We ran HISS on S_O near the a-HfO₂/monolayer WS₂ interface (d = 6.0 Å from interface 1 into a-HfO₂, local coordination 3 × Hf) (remark: one site in one model; the same calculation in HSE06 missed its lab check) and found that its CTL (+2/0) referenced to the VBM of single-layer WS₂ is 0.70 eV.